Computed values

## tetragonal GeO2(110) on top of monoclinic Ga2O3(100)
r2SCAN+rVV10 results
separation work: 0.633 J/m^2
smallest cross-interface atomic separation: 2.09 angstrom
interfacial dipole: -0.991 eV

## body-centered tetragonal In(101) on top of rhombohedral B6As(10-11)
r2SCAN+rVV10 results
smallest cross-interface atomic separation: 2.26 angstrom
interfacial dipole: -1.82 eV

## film of W(110) on Nb2O5(110) (B-type pentoxide structure)
r2SCAN+rVV10 with HSE06 band edges results
electron barrier height: 0.414 eV

## rhombohedral MoB2(01-12) on top of hexagonal GaN(11-20)
r2SCAN+rVV10 results
remark: this method failed a lab check: work of separation
separation work: 2.38 J/m^2